[ωB97M-V//ωB97X-D3(BJ)] gaseous TeF3, name: tellurium trifluoride: change in cation energy upon geometry optimization from the neutral structure = -2.22 eV, anion relaxation energy (E_relaxed − E_neutral geometry) = -0.29 eV
[r2SCAN+rVV10] 5-layer stack of WSe2 in AbA BcB CbC AcA CaC stacking, site order: bottom to top, uppercase = anion: interlayer distance between the facing atomic planes of layers 1 and 2 from the bottom = 3.279 Å, interlayer distance between the facing atomic planes of layers 2 and 3 from the bottom = 3.258 Å, interlayer distance between the facing atomic planes of layers 3 and 4 from the bottom = 3.273 Å, interlayer distance between the facing atomic planes of layers 4 and 5 from the bottom = 3.267 Å
[r2SCAN+rVV10//rev-vdW-DF2] CCOH on Ir(211) (remark: the same calculation in rev-vdW-DF2 missed its lab check): E_form (ref. CH4(g), H2O(g), H2(g)) = 2.13 eV
[r2SCAN ΔSCF on r2SCAN+rVV10 geometries] dried amorphous SiO2, with strained, exposed Si and 1.4 free OH per nm², S atom (bonded to H and C, and to Si of the surface) of intact adsorbed PhSH, coverage 0.69 per nm² (remark: not checked against measurements; one small patch, and a learned potential made the glass; the surface is metastable, as it has a lower form): core-level S 2p3/2 binding-energy shift (relative to S bonded to H and C in gaseous PhSH) = 1.47 eV, initial-state part of the S 2p3/2 shift (relative to S bonded to H and C in gaseous PhSH) = 2.36 eV, final-state (screening) part of the S 2p3/2 shift (relative to S bonded to H and C in gaseous PhSH) = -0.89 eV
[r2SCAN+rVV10] slab of hexagonal wurtzite GaN(0001) in contact on both sides with the (0001) surface of short-circuited zirconium electrodes, 8 cation planes thick, hcp Zr strained to fit the film, single domain, planes counted from the interface that the polarization points away from (remark: not checked against measurements; an electrode reconstructed; an interface reacted): N(EF) in cation plane 7 = 0.043 per eV per cation, N(EF) in cation plane 8 = 0.16 per eV per cation
[optB88-vdW//rev-vdW-DF2] the reaction Rh(PF3)2* → Rh(PF3)* + PF3* on Rh(211) (remark: this method puts whole depositions too far uphill): reaction energy at infinite separation of the adsorbed species = -0.11 eV
[LAK on r2SCAN geometries] amorphous InGaZnO4, Zn atom (bonded to 5 O; 2.23 Å from the defect) at interstitial H (charge +1; as a hydroxyl; nearest metals Zn at 2.2 Å, Ga at 2.4 Å, In at 2.7 Å, Ga at 2.8 Å and In at 2.9 Å) (remark: such values missed their lab check; a learned potential made the glass): ⁶⁷Zn quadrupole coupling constant (C_Q) = -18.6 MHz
[r2SCAN+rVV10] Gd-substituted polar orthorhombic HfO2 with Gd on 12.5% of cation sites and 3.12% of the O sites vacant to compensate it, (001) thin film under +2% epitaxial strain, equal biaxial, one Hf28Gd4O62 SQS supercell, single-domain, Cartesian 1 along the longest lattice vector of the polar cell, 3 along +P with fluorite as the zero of polarization (remark: not checked against measurements): elastic constant C44 = 77 GPa, elastic constant C55 = 40 GPa, elastic constant C66 = 91 GPa
[ωB97X-D3(BJ)] gaseous GeMeI⁺, doublet, cation of: iodo(methyl)germanium: E_ZPE = 0.995 eV, lowest normal-mode frequency (harmonic) = 83 cm-1, highest normal-mode frequency (harmonic) = 3204 cm-1
[B3LYP-D4/C-PCM] second transition state in the aqueous cleavage of the Y-O bond of Y(OH)F(H2O)-OY(OH)2(H2O) (a cluster model of Y2O3) by H2O2 (keeping its O-O bond), 3 further explicit waters, etchant at 1 mol/L, a path on which the metal first binds the new group; at this point: Y-O breaks: Y–O distance to the leaving group = 3.257 Å, imag. freq. (abs. value) = 98 cm-1
[r2SCAN + Boltzmann transport with a constant mean free path] ScAg2 (space group I4/mmm), at the r2SCAN equilibrium geometry (remark: not checked against measurements): transverse orbital magnetoresistance Δρ/ρ at Bλ = 100 T nm (averaged over three axes) = 0.43 %, transverse orbital magnetoresistance Δρ/ρ at Bλ = 1000 T nm (averaged over three axes) = 18 %, orbital Δρ/ρ (B ∥ I, three-axis average, Bℓ = 100 T nm) = 0.23 %, orbital Δρ/ρ (B ∥ I, three-axis average, Bℓ = 1000 T nm) = 10 %
[LDA on r2SCAN+rVV10 geometries] a shorted capacitor of tetragonal (P4mm) BaTiO3 (001) between Ru-ended RuAl(001) electrodes, 17 cation planes thick, ending in TiO2, CsCl-type RuAl strained to fit the film, abrupt single-domain model (remark: the same calculation in r2SCAN+rVV10 missed its lab check; the electrode is strained by up to 5.9%; carriers spilled into the film in r2SCAN+rVV10, so barriers and fields reflect a pinned band edge, not the interface; includes any change in the interface's bonding): electron barrier change ΔΦn upon polarization switching (away from the electrode minus toward it) = 0.60 eV
[DD-PBE0 on HSE06 geometries] monoclinic ZrO2 (space group P21/c), Cu on Zr's site, charge +1, spin 1, about C1 symmetry, nucleus: Zr with 7 O at 2.04 to 2.36 Å, 2.36 Å from the atom with the most spin (remark: hardly checked against measurements for such a metal; a lower, rearranged state exists; the isotropic part lacks core polarization): axial hyperfine parameter b of ⁹¹Zr (defined by A∥ = a + 2b) = -0.30 MHz
[ωB97M-V//ωB97X-D3(BJ)] electron-impact fragmentation of CH2I gas into the cation CH2⁺ and the atomic anion I⁻ (remark: not checked against measurements): reaction threshold energy from thermochemistry at 0 K = 10.09 eV
[ωB97X-D3(BJ)] the reactant complex of the gas-phase insertion TaBr5 + SiH2 → Ta(SiH2Br)Br4, singlet: length of the Ta–Br bond that is cleaved in the reaction = 2.63 Å, Mayer bond index of the Ta-Br bond that the reaction cleaves = 0.63, r_Ta–Si (bond formed during the reaction) = 3.18 Å, bond order (Mayer) of the Ta–Si bond formed on going from reactants to products = 0.26, r_Si–Br (bond formed during the reaction) = 2.43 Å, bond order (Mayer) of the Si–Br bond formed on going from reactants to products = 0.72
[HSE06 hybrid DFT] ZnO, Zn-vacancy-assisted migration of Zn-site Si, path: the lowest for long-range travel within one plane, charge 0 (remark: a rival form or path lies close; not checked against measurements): migration volume (positive if pressure raises the barrier) = -3.1 Å³, strain derivative of the migration barrier for biaxial strain in the (001) plane (tensile positive) = 7 meV/%, lowest (signed) strain coefficient of the migration energy among orientations, under uniaxial tension along [100] = -9 meV/%, max. dE_m/dε over orientations (uniaxial stress ∥ [100], tensile ε > 0) = 21 meV/%